crystal, space group, case, functional, remark, result
"Si(100)-(2×1), with one H on each dimer atom", -, "one impact of a neutral 50 eV Ar atom, incident at 55° from the normal, on a line that passes 1.07 Å from H 1.4 Å above the top and 1.85 Å from Si at the top, slab at 0 K, depths below the host's highest atom, negative above it", r²SCAN molecular dynamics, "one trajectory, not a mean", projectile depth in the 27.7 fs snapshot -0.76 Å; projectile depth in the 32.4 fs snapshot -0.45 Å; projectile depth in the 41 fs snapshot -0.08 Å; projectile depth in the 53.2 fs snapshot 0.16 Å; projectile depth in the 96.1 fs snapshot 0.14 Å; projectile depth in the 134.6 fs snapshot -1.12 Å
yttrium aluminum garnet (Y₃Al₅O₁₂), -, bismuth on the yttrium site (Bi_Y), HSE06, -, "nearest-neighbour distance dNN of Bi (neighbour: O), charge +2 2.19 Å; distance of the Bi atom from the lattice site, charge +2 0.00 Å; nearest-neighbour distance dNN of Bi (neighbour: O), charge +1 2.28 Å; distance of the Bi atom from the lattice site, charge +1 0.00 Å; nearest-neighbour distance dNN of Bi (neighbour: O), charge 0 2.38 Å; distance of the Bi atom from the lattice site, charge 0 0.00 Å"
single water molecule incorporated molecularly or as two hydroxyl groups in amorphous indium gallium zinc oxide (In:Ga:Zn = 1:1:4), -, "at a site beside a void where it rests at charge 0 as two hydroxyls, with O bonded to Zn at 2.06 Å, Zn at 2.14 Å, In at 2.20 Å, and O bonded to Zn at 2.06 Å, In at 2.20 Å", HSE06 (relaxed in HSE06), "a learned potential made the glass; not checked against measurements, and a related check on crystals missed; one site in one model; includes a lasting rearrangement of the glass", dissociation energy ΔE_diss (intact molecule → two hydroxyls) -1.32 eV
α-quartz SiO2, P3221, "S on O's site next to Sn on Si's site, charge -1, spin 1/2, about C1 symmetry, nucleus: Sn with 3 O at 1.98 to 2.01 Å and 1 S at 2.49 Å, part of the defect and with the most spin", HSE06, -, N↑ − N↓ in the atom's Voronoi cell 0.398 electrons; l = 0 projected spin population in the atom's PAW sphere 0.264 electrons; integrated p spin density inside the atomic PAW sphere 0.077 electrons; d-projected spin magnetization within the atom's PAW sphere 0.018 electrons; f-orbital spin population in the atom's PAW sphere 0.007 electrons
"amorphous mixed oxide of indium, gallium and zinc in the atomic proportions 2:1:2", -, "In atom (bonded to 5 O; 3.41 Å from the defect) at an O vacancy with one H 3.5 Å away (charge -1; as H on metal; the missing O was bonded to 1 In, 1 Ga and 1 Zn; the metals nearest to the vacant site are Zn at 1.7 Å, In at 1.9 Å, In at 2.4 Å, Zn at 3.3 Å and In at 3.4 Å)", r²SCAN, "not checked against measurements; a learned potential made the glass; it may ionize in a larger cell; metals trap two of the electrons, and in HSE06 such forms are almost never as stable as charge +1; without the cell's charged background, about 0.2 eV higher per unit of positive charge; with the core hole its sign may differ", "In 1s binding energy shift in the initial-state approximation, relative to the In mean in the pristine film 0.00 eV; initial-state In 1s core-level shift (CLS) from the same atom's binding energy in the pristine structure 0.03 eV"
polar orthorhombic (Pca21) ZrO2 with Gd on 12.5% of the cation sites and compensating vacancies on 3.12% of the O sites, -, "(001) film at +2% biaxial strain, one quasi-random Zr28Gd4O62 cell, single domain, axis 1 the long one and 3 along the polarization as counted from fluorite", PBEsol, not checked against measurements; a more distorted form of the stress-free polar phase is lower, 33 component of the piezoelectric stress tensor e -1.75 C m⁻²; 31 component of the piezoelectric stress tensor e -1.85 C m⁻²; 32 component of the piezoelectric stress tensor e -1.47 C m⁻²; 15 component of the piezoelectric stress tensor e -0.28 C m⁻²; 24 component of the piezoelectric stress tensor e 0.62 C m⁻²
bare TiO₂ anatase (101) surface, -, "surface O atom (bonded to 2 Ti, and to Hf of the adsorbate; level with the adsorbate-free surface's top heavy atom; one of 3 alike) beside the adsorbed product of the step Hf(NMe2)3* → Hf(NMe2)2* + NMe2* (earlier: Hf(NMe2)4 dissociates at its bond to NMe2), 0.86 nm⁻² coverage", r²SCAN on r²SCAN+rVV10 geometries, the product may have lower forms, "ground-state Bader charge of O -1.20 e; final-state partial charge on O from Bader analysis, including the charge of the core hole -0.77 e; initial-state ΔBE(O 1s) range across like atoms (max − min) 0.33 eV"
"P42/nmc-phase ZrO₂ whose cation sites are 18.8% Ho and whose O sites are 4.69% vacant, the vacancies compensating the dopant", -, "fully relaxed, single Zr₂₆Ho₆O₆₁ SQS", r²SCAN+rVV10, this method missed its lab check; the polar phase is strongly distorted; a more distorted form of the stress-free polar phase is lower; nearer to cubic than to tetragonal, relative energy with respect to the ferroelectric Pca2_1 phase -73.7 meV per formula unit
"amorphous mixed oxide of indium, gallium and zinc in the atomic proportions 2:3:1", -, "In atom (with a share of the trapped electrons; neighbours O at 2.09, 2.13, 2.15 and 2.62 Å; nearest metal In at 2.88 Å; 3.48 Å from the defect) at interstitial H (charge -1; as a hydroxyl; nearest metals Ga at 2.5 Å, In at 2.6 Å, In at 2.7 Å, In at 3.0 Å and In at 3.2 Å)", r²SCAN, "not checked against measurements; a learned potential made the glass; it may ionize in a larger cell; metals trap two of the electrons, and in HSE06 such forms are almost never as stable as charge +1; without the cell's charged background, about 0.2 eV higher per unit of positive charge; with the core hole its sign may differ", "In 1s binding energy shift in the initial-state approximation, relative to the In mean in the pristine film 0.18 eV; initial-state In 1s core-level shift (CLS) from the same atom's binding energy in the pristine structure -0.09 eV"
a free-standing (112) film of 8 cation layers cut from tetragonal (P42/nmc) ZrO2, -, "indexed on a 3.6 × 3.6 × 5.2 Å cell, with 2 × (O replaced by 2 F) on each face per 37 Å² cell", PBEsol on r²SCAN+rVV10 geometries, not checked against measurements; it may have no barrier to the lower form; only metastable, "surface energy σ (mean of both faces, relative to the crystal and free HF and H2O at 0 K) -0.54 J/m²; total energy referenced to the monoclinic (P21/c) bulk crystal and isolated HF and H₂O at T = 0 K -76.3 meV per cation; absolute electrostatic potential energy difference between the vacuum regions on either side of the slab 0.00 eV"
bare InAs(110) slab, -, "etch step *AsH + HF(g) → F (on 1 In) + *AsH-H (HF splitting its H-F bond; once the site has reacted with 1 HF), simulation cell of 1.57 nm²", rev-vdW-DF2//r²SCAN+rVV10, not checked against measurements; the product is barely a minimum, ΔE (separated reactants → product) 0.06 eV
amorphous In-Ga-Zn oxide (In:Ga:Zn = 1:2:1), -, "O atom (bonded to 3 Ga; 3.35 Å from the defect) at interstitial H (charge -1; as a hydroxyl; nearest metals Zn at 2.3 Å, Zn at 2.4 Å, Ga at 2.6 Å, Zn at 2.8 Å and Ga at 3.1 Å)", r²SCAN, "such values missed their lab check; a learned potential made the glass; metals trap two of the electrons, and in HSE06 such forms are almost never as stable as charge +1", oxygen-17 quadrupolar coupling C_Q 5.77 MHz; ηQ 0.69
SiH2I2 adsorbed on Si-terminated CoSi2(111) precovered with 0.7 iPr-dad per nm², -, "1.49 nm² cell, iPr-dad: 1,4-diisopropyl-1,4-diazabutadiene", r²SCAN+rVV10//rev-vdW-DF2, the same calculation in rev-vdW-DF2 missed its lab check on clean surfaces; the clean surface's cell may differ in width, "E_ads − E_ads(clean surface), positive if weaker -0.13 eV"
single layer of SnS-type SiTe, -, "lowest-energy 3×1 search result, polar form's cell, space group P1", r²SCAN+rVV10, "not checked against measurements; the gap closes away from the polar form, so it's sensitive to the k-mesh; the gap closes, so it's sensitive to the k-mesh; only roughly relaxed, and may have returned to the polar or another known form", total energy with respect to the polar structure -58.00 meV per 4-atom cell
the gas-phase protolysis Al(NH2)2F + NH3 → Al(NH2)3 + HF, -, -, PBE0-D3(BJ)//ωB97X-D3(BJ), -, enthalpy change of the reaction at 298 K 100.3 kJ/mol
Ru(CH2CHCHCH2)(PhEt) adsorbed on Ru(0001), -, PhEt: ethylbenzene, optB88-vdW//rev-vdW-DF2, the same calculation in rev-vdW-DF2 missed its lab check on binding energies; a bond is so stretched that an adsorbate may be little more than its pieces, Gibbs free energy change on adsorption (harmonic) at 200 °C and 10 Pa -2.13 eV; Gibbs free energy change on adsorption (harmonic) at 300 °C and 10 Pa -1.85 eV; Gibbs free energy change on adsorption (harmonic) at 400 °C and 10 Pa -1.57 eV
"free-standing (100) film of body-centred-tetragonal AlN, space group P42/mnm, 6 cation layers thick", -, "5.3 × 5.3 × 3.1 Å cell setting, 2×1 lateral supercell, uptake of 3 H₂O per 33 Å² of each surface", r²SCAN+rVV10, not checked against measurements, average bond length in cation layer 1 from the surface (averaged over both surfaces) 1.858 Å; average bond length in cation layer 2 from the surface (averaged over both surfaces) 1.882 Å; average bond length in cation layer 3 from the surface (averaged over both surfaces) 1.882 Å
monoclinic HfO₂, -, "zirconium on the hafnium site adjacent to copper in an interstitial position (Zr_Hf–Cuᵢ), charge +2, spin 1/2, about C1 symmetry, nucleus: Cu with 4 O at 1.90 to 1.91 Å and 2 Hf at 2.55 Å, part of the defect and with the most spin", r²SCAN on HSE06 geometries, -, N↑ − N↓ in the atom's Voronoi cell 0.568 electrons
amorphous oxide of In and Ga in the atomic ratio 1:2, -, "O atom (bonded to 1 In and 2 Ga at 1.82 to 2.19 Å), quenched, defect-free, sample ID 4", r²SCAN with semicore states, such values missed their lab check; a learned potential made the glass, oxygen-17 quadrupolar coupling C_Q 6.14 MHz
"amorphous mixed oxide of indium, gallium and zinc in the atomic proportions 1:1:2", -, "O atom (bonded to 1 Ga and 2 Zn; 2.82 Å from the defect) at an O vacancy holding one H (charge -1; as H on metal; the missing O was bonded to 1 Ga and 2 Zn; nearest metals Zn at 1.6 Å, Ga at 1.7 Å, Zn at 2.1 Å, Zn at 3.2 Å and Ga at 3.3 Å)", r²SCAN, "such values missed their lab check; a learned potential made the glass; it may ionize in a larger cell; metals trap two of the electrons, and in HSE06 such forms are almost never as stable as charge +1", oxygen-17 quadrupolar coupling C_Q -2.53 MHz; ηQ 0.51
O vacancy near the (11-20)-oriented 4H-SiC/SiO₂ interface, -, "3.2 Å into the amorphous SiO2 from interface 1, total charge 0, reaction: Si-Si + H2 → Si-H + H-Si", r²SCAN+rVV10, one path at one site in one model; may include a change elsewhere in the stack; not checked against measurements, energy of the reaction-path starting point relative to the neutral site and H₂ at infinite separation -0.09 eV; ΔETS vs. neutral site + H₂(g) 2.55 eV; energy of the final state with respect to the neutral site plus free H₂ -0.13 eV
tetragonal TiAl, P4/mmm, "randomly distributed O interstitials, defect-to-lattice-site ratio 5.9:100, frozen ions, orientationally averaged", LDA + Kubo-Greenwood on PBEsol geometries, not checked against measurements, residual electrical resistivity 62.5 micro-ohm cm; residual electrical resistivity normalized by defect concentration 11 μΩ cm per % of sites
am-Ta₂O₅ with a surface OH concentration of 4.7 per nm², -, "surface O atom (bonded to 2 H and Ta; donating an H bond to Cl; 2.0 Å below the adsorbate-free surface's top heavy atom) beside reacted HCl (split into Cl (on Ta) and H (on O)), 0.79 nm⁻² coverage", r²SCAN ΔSCF on r²SCAN+rVV10 geometries, "its lab check passed, but had no case like this; one small patch, and a learned potential made the glass; the surface is metastable, as it has a lower form; other products may be lower", "EB(O 1s) (adsorbate-free surface E_vac = 0, calibrated to one experimental line) 538.77 eV; XPS chemical shift of O 1s from the substrate component 3.54 eV; initial-state contribution to the substrate-referenced oxygen 1s binding-energy shift 1.50 eV; O 1s final-state shift vs. the substrate line 2.04 eV"
α-Al2O3, R-3c, "C on Al's site next to La on Al's site, charge 0, spin 1/2, about C1 symmetry, nucleus: O with 1 C at 1.34 Å, 2 Al at 1.90 to 2.10 Å and 1 La at 2.19 Å, 1.34 Å from the atom with the most spin", PBEsol on HSE06 geometries, -, isotropic part of the ¹⁷O hyperfine tensor -34.5 MHz; anisotropic part b of the ¹⁷O hyperfine interaction (A∥ = a_iso + 2b) -13.5 MHz; ¹⁷O quadrupole coupling constant -7.92 MHz; N↑ − N↓ in the atom's Voronoi cell 0.076 electrons
amorphous In-Ga oxide (In:Ga = 3:1), -, "O atom (bonded to 3 In and 1 Ga; 2.90 Å from the defect) at an O vacancy holding one H (charge +1; as H on metal; the missing O was bonded to 2 In and 2 Ga; nearest metals Ga at 1.9 Å, In at 2.3 Å, Ga at 2.4 Å, In at 2.5 Å and Ga at 3.4 Å)", r²SCAN, such values missed their lab check; a learned potential made the glass; the structure isn't a minimum in HSE06; includes a lasting rearrangement of the glass, oxygen-17 quadrupolar coupling C_Q 3.11 MHz; ηQ 0.67
tetragonal NbAl₃, I4/mmm, "D022 structure, [100] tensile loading, all other stress components relaxed to zero", r²SCAN, past the first instability in r2SCAN, true stress at 15% tensile strain 24.8 GPa; true stress at 15.7% tensile strain 24.8 GPa; true stress at 16.2% tensile strain 24.6 GPa; true stress at 16.9% tensile strain 23.9 GPa; true stress at 17.5% tensile strain 21.3 GPa
rhombohedral YOF, R-3m, Re on Y's site, DD-RSH-CAM, -, "nearest-neighbour distance dNN of Re (neighbour: O), charge +1 1.98 Å; distance of the Re atom from the lattice site, charge +1 0.27 Å; nearest-neighbour distance dNN of Re (neighbour: O), charge 0 1.94 Å; distance of the Re atom from the lattice site, charge 0 0.74 Å; nearest-neighbour distance dNN of Re (neighbour: O), charge -1 1.95 Å; distance of the Re atom from the lattice site, charge -1 1.01 Å"
GaAl3P4, P-43m, "Sb on P's site, an ordered alloy, in the growth that favours it most, with chemical potentials relative to the elements of 0 eV for Sb and -0.58 eV for P", r²SCAN with HSE06 band edges, not checked against measurements, defect formation energy of the 0 charge state for EF at the valence band edge 0.82 eV; defect formation energy at mid-gap 0.82 eV
the reaction POF3* → PF2O* + F* on Pt(111), -, -, harmonic transition-state theory on rev-vdW-DF2, this method missed its lab check on barriers; the saddle is mainly another motion than the bond's breaking, "log10 of the rate constant of the forward reaction in s⁻¹ at 200 °C 4.0; log10 of the rate constant of the forward reaction in s⁻¹ at 300 °C 5.2; log10 of the rate constant of the forward reaction in s⁻¹ at 400 °C 6.1; log10 kb (s⁻¹ per site, unit coverages) at 300 °C 7.4; log10 of the reactive sticking coefficient at 300 °C -7.9"
HF-loaded (4.1 per nm²) GaN(10-10) with one NH₂ bound to each top Ga and one H bound to each top N, -, "reaction HF(g) → HF(surface, split or whole), surface area of 0.99 nm² per cell", HSE06//r²SCAN+rVV10, not checked against measurements, mean energy of reaction for building up this coverage from zero -1.15 eV; mean reaction energy between 2.0 nm⁻² and this coverage -1.03 eV
reactant complex (RC) for the ligand-exchange reaction WH₂Cl₃ + AlH₃ → WH₃Cl₂ + AlH₂Cl in the gas phase, -, in the doublet electronic state, PW6B95-D3(BJ)//ωB97X-D3(BJ), not checked against measurements; a structure keeps a stray imaginary mode; strong spin-orbit coupling is left out, enthalpy at 298 K with respect to the infinitely separated reactants -124.7 kJ/mol
cubic ordered Mg₀.₂₅Zn₀.₇₅Se, P-43m, "antimony on the zinc site (Sb_Zn), ordered alloy", DD-RSH-CAM, -, "no-phonon line energy for hole trapping by the defect in charge state 0 2.31 eV; dFC (hole capture, initial charge state 0) 0.78 eV; mean phonon energy of the q → q + 1 hole-capture transition with q = 0 16 meV; lower limit of the Huang-Rhys parameter for hole capture at q = 0 48.5; crossing-point barrier for nonradiative multiphonon hole capture by the center in charge state 0 0.75 eV; emission maximum assuming radiative hole capture by a center of charge 0 1.53 eV"